First-principles data

Q: What does PBEsol give for HgTl2ClF (I-4m2) (remark: doubtful: the cell and its end members may not have kept one structure)?
A: The energy of mixing from HgTl2F2 and HgTl2Cl2 in the I4/mmm structure is 90.01 meV/atom.